DFT results

Crystal	Space group	Case	Method	Result
Ti<sub>4</sub>CN<sub>3</sub>(110) surface	P2/c, no. 13	7.6 Å film	DFT (PBEsol)	density of states within about 0.2 eV of the Fermi level 0.299 states/eV per atom
TaRu<sub>3</sub>Al<sub>2</sub>(110) surface	P4/mmm, no. 123	4.3 Å film	DFT (PBEsol)	work function 4.75 eV